Calculated properties

formula	space group	theory	compression modulus [GPa]
Al4SeS5	Cm	HSE06+D3(BJ)	51
CaWF6	Fm-3m	PET-MAD-S 1.6 (machine-learned potential)	63
As₂PSc₆Se₃	C2/m	HSE	95
Al₄Co₆MnV	I4/mmm	GGA-PBEsol	202
Cl₆HgNa₂Sn	R3	PET-MAD-S 1.6 (machine-learned potential)	27
Ba2Zn2SiGa	P-6m2	GGA-PBEsol	43
ordered Ta₀.₈Nb₀.₂	R3̄m	HSE	200
NiTiZr	P4/nmm	GGA-PBEsol	139
LiRhSe2	P-3m1	PET-OMat-S (machine-learned potential)	55
AlGaP₃Tl	P3m1	GGA-PBEsol	74
BiBr₂CdCl₄In	C2	PET-OMAD-S (machine-learned potential)	18
Cs₆OTe₂	P3̄m1	GGA-PBEsol	14